Task: estimate the r²SCAN with HSE06 band edges result for N replacing O in orthorhombic Ca₂GeO₄ (No. 62) (4c site (0.41, 0.25, 0.26), most favorable growth conditions for this defect).
Answer: formation energy with Fermi level in mid gap 2.83 eV

Task: estimate the r²SCAN+rVV10 with HSE06 band edges result for Er on In's site in In7AlP8 (F-43m) (site 24g at 0.0 0.25 0.25, in the growth that favours it most).
Answer: formation energy with Fermi level in mid gap 1.68 eV

Task: estimate the r²SCAN with HSE06 band edges result for Al replacing Ti in monoclinic Ti₆Li₂O₁₃ (No. 12) (4i position, fractional coordinates 0.23, 0, 0.77) (remark: further charges may be stable).
Answer: emission width at 300 K (electron capture at charge 0) 0.77 eV

Task: estimate the r²SCAN result for the (110) surface of Gd4GeO8 (Pnma) (ending in Gd over O, O, O, 2 O, Gd, GdO, Ge, GdO, O, O, GdO, Ge, GdO, Gd, 2 O, O, O, O, Gd, Gd, O, O, O, 2 O and Gd, from the bulk band edges).
Answer: ionization energy 4.43 eV

Task: estimate the r²SCAN result for the (101) face of tetragonal Cu₂RhHf (No. 139) (terminated by a half layer of Hf, with Cu beneath).
Answer: work function 3.32 eV

Q: What does r²SCAN+rVV10 give for the (100) face of orthorhombic Ag₄Sr₃Sb₄ (No. 71) (Ag4Sr3Sb4-terminated, with Ag4Sr3Sb4 beneath)?
A: The surface energy is 0.96 J/m².

Q: What does r²SCAN with HSE06 band edges give for Li replacing Zn in ZrCuSiAs-type ZnLaAsO (in the growth regime where the defect forms most readily)?
A: The formation energy with Fermi level at valence band top (charge 0) is -0.01 eV and the formation energy with Fermi level at valence band top (charge -1) is 0.00 eV.

Q: What does r²SCAN give for the (010) face of orthorhombic NiYGe₂ (No. 63) (Ge-terminated, with Y beneath)?
A: The work function is 4.79 eV.

Q: What does r²SCAN+rVV10 give for the (101) surface of BaCdSbF (P4/nmm) (ending in Sb over CdF)?
A: The surface energy is 0.68 J/m².

Q: What does r²SCAN give for Al and Cu on each other's sites in chalcopyrite AlCuS₂ (charge: 0)?
A: The energy to exchange two nearby atoms is 1.47 eV.

Task: estimate the r²SCAN result for the (111) surface of HfFeRhGa (F-43m) (ending in Hf over Rh and, on the other side, ending in Fe over Ga).
Answer: mean surface energy 2.04 J/m² and mean tensile surface stress averaged over directions 2.0 N/m

Q: What does HSE06 give for the (10-1) surface of AgSc(SO4)2 (C2/m) (ending in 2 O over 2 O and S, from the bulk band edges)?
A: The electron affinity is 2.56 eV.

Q: What does r²SCAN give for a random alloy of Zr3Si0.5As0.5 (P42/n)?
A: The volume is 20.7 Å³ per atom.

Task: estimate the r²SCAN+rVV10 with HSE06 band edges result for a vacancy on the Mo sublattice in orthorhombic ordered W₀.₅Mo₀.₅S₂ (No. 35) (in the growth regime where the defect forms most readily) (remark: further charges may be stable).
Answer: formation energy with Fermi level at valence band top (charge +1) 4.10 eV, formation energy with Fermi level at valence band top (charge 0) 3.88 eV, formation energy with Fermi level at valence band top (charge -1) 4.28 eV, formation energy with Fermi level at valence band top (charge -2) 5.17 eV, formation energy with Fermi level at valence band top (charge -3) 6.54 eV and formation energy with Fermi level at valence band top (charge -4) 8.36 eV

Task: estimate the PBE0 result for interstitial F next to interstitial F in bixbyite In2O3 (Ia-3) (remark: F_i–F_i can rearrange into a lower defect; F_i can rearrange into a lower defect).
Answer: binding energy (positive if they attract) (F_i(-1) + F_i(0) → F_i–F_i(-1)) 0.20 eV and binding energy (positive if they attract) (F_i(-1) + F_i(-1) → F_i–F_i(-2)) -0.21 eV

Q: What does r²SCAN give for He diffusing interstitially in fluorite-type CoSi₂ (No. 225)?
A: The migration barrier (in all three dimensions) is 3.20 eV.

Task: estimate the PBE0 result for Al replacing Zn complexed with Hf replacing In in monoclinic ZnGaInO₄ (No. 10) (modeled as an ordered alloy).
Answer: binding energy (positive if they attract) (Al_Zn(+1) + Hf_In(+1) → Al_Zn–Hf_In(+2)) -0.19 eV

Task: estimate the r²SCAN with HSE06 band edges result for N replacing O in orthorhombic LiCl·H₂O (No. 63) (in the growth regime where the defect forms most readily) (remark: further charges may be stable).
Answer: formation energy with Fermi level at valence band top (charge +3) 0.89 eV, formation energy with Fermi level at valence band top (charge +2) 1.14 eV, formation energy with Fermi level at valence band top (charge +1) 1.33 eV, formation energy with Fermi level at valence band top (charge 0) 3.53 eV and formation energy with Fermi level at valence band top (charge -1) 6.86 eV

Q: What does HSE06 give for F replacing O complexed with P replacing Si in tetragonal HfSiO₄ (No. 141)?
A: The binding energy (positive if they attract) (Fermi level at the valence band's top) is -1.22 eV, the binding energy (positive if they attract) (Fermi level at mid-gap) is -1.22 eV and the binding energy (positive if they attract) (between neutral defects) is 4.01 eV.

Task: estimate the HSE06 result for a vacancy on the Ga sublattice in α-GaAgO₂ (No. 166).
Answer: zero phonon line (electron capture at charge -2) 1.08 eV, relaxation energy (electron capture at charge -2) 0.68 eV, mean phonon energy (electron capture at charge -2) 46 meV, lower bound on the Huang Rhys factor (electron capture at charge -2) 14.8 and classical barrier to nonradiative capture (electron capture at charge -2) 0.06 eV

Task: estimate the r²SCAN result for a neutral vacancy on the C sublattice in triclinic LiH₂C₅O₄ (No. 2) (Wyckoff position 2i (0.25, 0.43, 0.88), C-rich limit).
Answer: unrelaxed formation energy 8.05 eV and change of net moment 0.0 μB

Task: estimate the r²SCAN with HSE06 band edges result for interstitial O in Lu2Ti4O11 (C2/c) (remark: further charges may be stable).
Answer: unpaired electrons (charge +4) 0.00, unpaired electrons (charge +1) 1, unpaired electrons (charge 0) 0.00 and unpaired electrons (charge -2) 0.00

Q: What does HSE06 give for a vacancy on the Y sublattice in cubic Y₂O₃ (No. 206) (remark: the host may rearrange around v_Y(+2); a lower state of v_Y(+2) may be missing; shallow levels aren't counted)?
A: The highest stable charge is 2 e.

Task: estimate the r²SCAN result for P replacing Te complexed with a vacancy on the Te sublattice in ZnTe (remark: P_Te–v_Te can rearrange into a lower defect).
Answer: metastable transition level above valence band (+1/0) 1.47 eV